Computed values

- wurtzite GaN, Ca-Ge pair (CaGa–GeGa), charge +1, spin 1/2, about C1 symmetry, nucleus: Ga with 4 N at 1.92 to 1.96 Å, 1.96 Å from the atom with the most spin, the lower in isotropic coupling's size of 2 such: r2SCAN on HSE06 geometries quadrupole coupling eQVzz/h of ⁶⁹Ga 18.2 MHz, net spin on the atom (in its Voronoi cell) -0.008 electrons
- β-Ga2O3, Nb atom occupying a Ga lattice site (NbGa), charge +1, spin 1/2, on the Ga site with 6 O at a mean 2.00 Å, about Cs symmetry, nucleus: Ga with 4 O at 1.82 to 1.88 Å, 3.49 Å from the atom with the most spin, mean of 2 alike: DD-PBE0 on HSE06 geometries quadrupole coupling eQVzz/h of ⁶⁹Ga 18.9 MHz, net spin on the atom (in its Voronoi cell) 0.001 electrons